[r2SCAN on r2SCAN+rVV10 geometries] O-terminated TiN(111) (1 ML of O on the sites of the next N layer, with H on one third of the O atoms), Cl atom (bonded to Mo; one of 2 alike) of intact adsorbed MoOCl4, coverage = 1.08/nm2 (remark: an idealized termination; a bond of the surface opens): Cl Bader charge (ground state) = -0.52 e, initial-state ΔBE(Cl 2p3/2) range across like atoms (max − min) = 0.25 eV
[r2SCAN+rVV10] H/Si0.5Ge0.5(100)-(2×1) at a coverage of one H on each dimer atom, etch step (*GeH)(*Si)2SiH + HF(g) → (*Si)2SiHF + *GeH2 (HF breaking the Si-Ge dimer bond), Si site, nearest neighbors before the step: H 1.49 Å, Si 2.35 Å, Si 2.36 Å, Ge 2.46 Å, bond broken: 2.46 Å, cell area: 1.22 nm² (remark: its k-points omit Γ, so the gap may be too wide; one random arrangement of the alloy): energy of the highest occupied state of the initial slab, referenced to vacuum = -5.06 eV, lowest unoccupied orbital energy of the initial slab on the absolute vacuum scale = -3.38 eV
[LAK on r2SCAN geometries] amorphous oxide with a metal composition of In:Ga:Zn = 1:1:2, Ga atom (bonded to 4 O at 1.83 to 1.85 Å), melt-quench model no. 1, without defects (remark: such values missed their lab check; a learned potential made the glass; the sign means little, as η is near 1): ⁷¹Ga quadrupolar coupling constant C_Q = 4.8 MHz
[HSE06] alpha-quartz O2Si, P incorporated on the Si sublattice adjacent to F in an interstitial position, charge +1, spin 1/2, about C1 symmetry, nucleus: O with 2 Si at 1.60 to 1.63 Å, 2.41 Å from the atom with the most spin (remark: HSE06, which gave the structure, may spread the hole too far): isotropic ¹⁷O HFCC = -5.38 MHz, axial component of the ¹⁷O hyperfine tensor, (A∥ − A_iso)/2 = -3.00 MHz, eQV_zz/h at the ¹⁷O nucleus = -5.23 MHz, quadrupolar asymmetry parameter ηQ = 0.46, net spin within the atom's Voronoi cell = 0.014 electrons, site-projected net spin of s character (PAW sphere) = 0.001 electrons
[HSE06] BN (F-43m), Mn on B's site, in its lowest form at each charge (remark: the spin is unsure; not checked against measurements): Fermi level above EV at which the stable charge state changes between +1 and 0, for a hydrostatic volume change of -1.5% = 1.857 eV, Fermi level above EV at which the stable charge state changes between +1 and 0, for a hydrostatic volume change of +1.5% = 1.711 eV, (+1/0) transition level above the valence band maximum under -2% biaxial (001) in-plane strain, for the lowest-energy orientation = 1.798 eV, (+1/0) transition level above the valence band maximum under +2% biaxial (001) in-plane strain, for the lowest-energy orientation = 1.300 eV, CTL (+1/0) from the valence band edge at -1% strain, [110] uniaxial loading, most favourable orientation = 1.747 eV, CTL (+1/0) from the valence band edge at +1% strain, [110] uniaxial loading, most favourable orientation = 1.652 eV
[a collision-limit estimate on ωB97M-V//PBE0-D3(BJ)] the gas-phase reaction PFCl2 → PCl2 + F (remark: not checked against measurements): upper-limit estimate of log10(k∞ / s⁻¹) at T = 200 °C = -37.1, upper-limit estimate of log10(k∞ / s⁻¹) at T = 300 °C = -27.6, upper-limit estimate of log10(k∞ / s⁻¹) at T = 400 °C = -21.0
[HSE06-D3(BJ)//r2SCAN+rVV10] clean Si(001)-(2×1) surface with Sb as the topmost atomic layer, neutral In atom on Si's site, periodic surface cell, 2.36 nm² (remark: r2SCAN+rVV10 missed its lab check; its electronic state is in doubt): energy of the atom in the second layer relative to the ninth layer = -0.77 eV, segregation energy from the ninth to the third atomic layer (between the dimer rows), negative if favourable = -0.48 eV, layer-9-to-layer-4 segregation energy, inter-row position, negative values favour segregation = -0.29 eV
[r2SCAN+rVV10] monoclinic (P21/c) ZrO2 with La on 3.12% of the cation sites and Ta on 3.12% of the cation sites, stress-free, one quasi-random Zr30LaTaO64 cell (remark: not checked against measurements): shortest pseudocubic lattice parameter = 5.140 Å, pseudocubic lattice parameter bpc, with apc ≤ bpc ≤ cpc = 5.246 Å, maximum pseudocubic lattice parameter = 5.287 Å
[r2SCAN+rVV10] a free-standing (001) film of 6 cation layers cut from brookite (Pbca) TiO2, indexed on a 9.2 × 5.4 × 5.1 Å cell, with 2 × (O replaced by NH) on each face per 50 Å² cell (remark: not checked against measurements): mean cation Bader charge QB in cation layer 1 from the surface, averaged over the upper and lower faces = 2.24 e, mean cation Bader charge QB in cation layer 2 from the surface, averaged over the upper and lower faces = 2.32 e, mean cation Bader charge QB in cation layer 3 from the surface, averaged over the upper and lower faces = 2.35 e
[PBEsol on r2SCAN geometries] molybdenum interstitial in hydrogenated silicon nitride glass (SiN:H), 20 at.% hydrogen, q = +4, EF = Eg/2 above the VBM, average of the lowest-energy sites of all cells (remark: not checked against measurements; the glass is a bond-switching model; charge or spin leaves the guest in some cells): E_sol (ref. bulk Mo) = 8.24 eV, solution energy relative to a free molybdenum atom = 1.12 eV
[rev-vdW-DF2//r2SCAN+rVV10] Pt(111) whose terrace holds 5.6 Cl atoms per nm², etch step *PtCl2 + *Cl → PtCl3(g) (the Pt is an adatom, and takes Cl from the terrace), 1.07 nm^2 surface supercell (remark: not checked against measurements; its electronic state is in doubt): forward activation energy = 0.42 eV, backward barrier from the adsorbed product state = 0.51 eV
[HISS] Si_3≡C• defect near the interface of SiO2 on the polar faces of 4H-SiC, 0.8 Å into the 4H-SiC from interface 2, the C face, (000-1), of 4H-SiC against SiO2, total charge 0, reaction: C-H + HCl → C-Cl + H2 (remark: one path at one site in one model; not checked against measurements): forward activation energy = 6.77 eV, reverse barrier = 4.21 eV, energy of the final state relative to the initial state = 2.56 eV
[B3LYP-D4/C-PCM] third transition state in the aqueous cleavage of the Si-O bond of Si(OH)F2-OSi(OH)3 (a cluster model of SiO2) by HF with H3O⁺, 3 further explicit waters, etchant at 1 mol/L, its parts already together, associative path; at this point: Si-O breaks: Si(central)–O(leaving) bond length = 2.181 Å, imag. freq. (abs. value) = 116 cm^-1
[PBE0-D3(BJ)/SMD//B3LYP-D4] the aqueous cleavage of the Ti-N bond of Ti(NH2)3-NHTi(NH2)3 (a cluster model of a nitrogen-rich nitride of Ti) by water, 3 further explicit waters, in pure water, hydrolysis (remark: this method missed its lab check; the change with temperature is unreliable; the metal has fewer neighbors than in many solids, so may react far more easily than its film; the metal may hold too few waters; ωB97M-V's barriers on metals are below measured ones; forms with a further bridge, which can be much lower, were left out): base-10 logarithm of the per-bond Eyring rate (s⁻¹) in neat water at 80 °C = 8.6, base-10 logarithm of the per-bond Eyring rate (s⁻¹) in neat water at 160 °C = 9.4
[harmonic transition-state theory on optB88-vdW//rev-vdW-DF2] surface reaction NH* + O* → OH* + N* on the Al/Sc-terminated Al3Sc(111) surface (remark: the same calculation in rev-vdW-DF2 missed its lab check on barriers): 200 °C forward rate constant per site at unit coverages, log10(k/s⁻¹) = -4.1, 300 °C forward rate constant per site at unit coverages, log10(k/s⁻¹) = -1.1, 400 °C forward rate constant per site at unit coverages, log10(k/s⁻¹) = 1.0, common logarithm of the rate constant of the back reaction in s⁻¹ per site, at 300 °C and unit coverages = 12.0
[rev-vdW-DF2//r2SCAN+rVV10] clean Mo(110), inhibitor layer of acetic acid (bound by AcOH → C2H3O* + O* + ½ H2), simulation cell cross-section 1.54 nm² (remark: r2SCAN+rVV10 missed its lab check on layers' densities and losses; the first product reacted further): reaction energy per molecule for raising the grafting density from 3.9 to 4.6 nm⁻² = -1.79 eV
[r2SCAN-D4//ωB97X-D3(BJ)] the gas-phase ion-pair formation e⁻ + PdO2 → PdO⁺ + O⁻ + e⁻ (remark: not checked against measurements; a ground state's spin is unsure): thermochemical threshold Eth(0 K) = 10.54 eV
[r2SCAN on r2SCAN+rVV10 geometries] bare Si(100) slab with p(2×2) dimer buckling, reacted SiMe2Cl2 (split into C2H6ClSi (on Si) and Cl (on Si)), coverage = 0.85/nm2 (remark: other products may be lower): adsorbate-induced VL shift vs. the surface before adsorption = -0.32 eV
[optB88-vdW//rev-vdW-DF2] CH3OH* → CH2OH* + H* on Rh(111) precovered with 9.9 CO/nm², cell cross-section 1.01 nm^2 (remark: the same calculation in rev-vdW-DF2 missed its lab check on clean surfaces' barriers; the barrier may be too high, as the path starts above the reactants' lowest state; any barrier to entering the layer is left out): transition-state energy relative to the gas-phase reactant = 0.21 eV
[r2SCAN+rVV10] one Ni adatom on free-standing monolayer 1T-PtSe2 with one Pt vacancy (remark: not checked against measurements; a trap on the path costs more to leave; from below, a trap on the path costs more to leave): out-of-plane diffusion barrier across the sheet from the top side, from the landing site = 1.11 eV, Eb(bottom→top) through the sheet, referenced to the landing site = 1.02 eV
[ωB97X-D3(BJ)] transition structure for IrH3(CO)3 formation from IrH(CO)3 and H2 by gas-phase oxidative addition, reaction path with spin multiplicity 1: hydrogen–hydrogen separation in the breaking bond = 0.77 Å, Mayer BO (H-H, breaking) = 0.92, Ir-H distance (shorter forming bond) = 2.35 Å, Ir-H Mayer bond order (shorter forming bond) = 0.08, Ir-H distance (longer forming bond) = 2.84 Å, Ir-H Mayer bond order (longer forming bond) = 0.05
[r2SCAN molecular dynamics] monolayer of MoS2, one impact of a neutral 25 eV Ar atom, incident along the normal, aimed at a point 0.1 Å from the highest Mo atom, on a line that passes 1.77 Å from S at the top and 1.80 Å from S at the top, slab at 0 K, at the moment of the greatest force on the projectile (remark: one trajectory, not a mean): force on the bombarding species = 24.3 eV/Å, projectile distance to the closest molybdenum atom = 1.84 Å, instantaneous penetration depth of the projectile from the topmost host atom (negative above it) = -0.18 Å, projectile kinetic energy Ek = 0.59 eV
[r2SCAN+rVV10] slab model of the tetragonal ZrO2 (101) surface (P42/nmc, free-standing, 3 cation layers), 4 adsorbed H2O per face per 45 Å² surface unit cell, indices based on a 3.6 × 3.6 × 5.2 Å unit cell (remark: not checked against measurements): average bond length of surface OH bridging 3 metal atoms = 2.37 Å, avg. OH Bader charge (at the surface, bound to 3 cations) = -0.72 e, ⟨M–H2O⟩ bond length for surface H2O on 1 metal center = 2.44 Å, average Bader charge of surface H2O bonded to 1 cation = -0.02 e
[r2SCAN+rVV10] 0.25 ML O(fcc)/Ir(111)-(2×2), surface Ir atom (bonded to H and 9 Ir; 1.2 Å below the adsorbate-free surface's top heavy atom; one of 3 alike) beside intact adsorbed GaEt3, coverage = 0.98/nm2 (remark: at best metastable, as a reacted form is lower): d(Ir–H) = 2.00 Å, minimum bond distance r_min(Ir–Ir) = 2.70 Å, longest Ir–Ir bond = 2.72 Å
[ωB97M-V//PBE0-D3(BJ)] gas-phase reaction InCl3(NMe3) → InCl3 + NMe3 (remark: this method missed its lab check): bond dissociation enthalpy, ΔH_298 = 151.2 kJ mol⁻¹, reaction Gibbs energy, ΔrG, at T = 298 K and p = 1 bar = 101 kJ mol⁻¹, reaction Gibbs energy, ΔrG, at T = 500 K and p = 1 bar = 66 kJ mol⁻¹, reaction Gibbs energy, ΔrG, at T = 700 K and p = 1 bar = 31 kJ mol⁻¹
[PBEsol on r2SCAN geometries] added Cu atom in a-Nb2O5, q = +2, mean over supercells (remark: not checked against measurements; a learned potential made the glass): migration barrier over 10 Å from the lowest-energy site = 1.05 eV
[rev-vdW-DF2] surface-bound SiFI3 on silicon-terminated tetragonal WSi2(112): adsorption zero-point energy difference, adsorbed minus free state = 0.01 eV, net QTAIM charge on the adsorbate = 0.01 e, ΔΦ (after minus before adsorption) at one adsorbate per 1.24 nm² = -0.06 eV, wavenumber of the stiffest harmonic adsorbate mode = 853 cm^-1
[scalar-relativistic r2SCAN] isolated neutral Tc–Sn atom pair, for the lowest state found, signed by the polarity of the tin end: dipole moment μ at an interatomic distance of 0.35 Å = -0.52 D, dipole moment μ at an interatomic distance of 0.4 Å = -1.54 D, dipole moment μ at an interatomic distance of 0.45 Å = -2.60 D, dipole moment μ at an interatomic distance of 0.5 Å = -3.76 D, dipole moment μ at an interatomic distance of 0.6 Å = -0.97 D, dipole moment μ at an interatomic distance of 0.7 Å = -0.86 D
[RPBE] interfacial Ti at coincident Cu(111)/Ru(0001), 0.72 nm² of interface per solute atom, supercell with 13:12 surface cells, rotation angle 16.1°, in-plane strains in Ru of -2.7% and -2.7% (remark: the same calculation in r2SCAN missed its lab check; an idealized interface, with no sites tried inside the Ru; the conductor would break within itself first): Rice-Wang change in work of separation per solute atom, solute on the Cu fracture surface (negative if embrittling) = 0.77 eV
[transition-state theory on rev-vdW-DF2//r2SCAN+rVV10] amorphous Si3N4 with 4.3 NH2 and 4.3 NH per nm², reaction [C5H7O2]* + Mo(PhEt)2 → [C5H7O2]Mo(PhEt)* + PhEt (Mo(PhEt)2 = bis(ethylbenzene)molybdenum) at a full inhibitor layer of acetylacetone (enol) (bound by Hacac + NH2* → C5H7O2* + NH3; 3.4 per nm²), less one molecule per cell,, 1.16 nm² cell, gas at 10 Pa (remark: not checked against measurements; from a constrained structure, not a true saddle; its edge-sharing tetrahedra may be unusually reactive; one patch of a glass that a learned potential made; the slab has a lower form; the top may be a constrained point on the way into the layer; with estimated vibrations): log10 of the reactive sticking probability at 250 °C = -13.0
[HSE06] YAG (Al5O12Y3) (#230), S incorporated on the O sublattice: shortest S–Al separation, defect charge 0 = 2.12 Å, S dopant offset from the lattice site at q = 0 = 0.23 Å
[transition-state theory on HSE06-D3(BJ)//r2SCAN+rVV10] amorphous MoO3 with 4.1 OH/nm² (model of the native oxide on Mo), reaction O-H* + HfCl4 → O-HfCl3* + HCl, A = 1.46 nm², P = 10 Pa (remark: r2SCAN+rVV10 missed its lab check on sticking probabilities; one patch of a glass that a learned potential made): Arrhenius Ea of the reaction from the adsorbed state at 250 °C = 0.46 eV, log10 of the rate constant from the adsorbed state in s⁻¹ at 250 °C = 8.2, log kb (base 10, backward reaction, s⁻¹) at 250 °C = 11.4, log10 of the reactive sticking probability at 250 °C = -0.4